DFT results

Formula  Symmetry  Theory  Calculated band gap E_g [eV]
ordered Sn0.5Si0.5O2  C2  HSEsol  4.35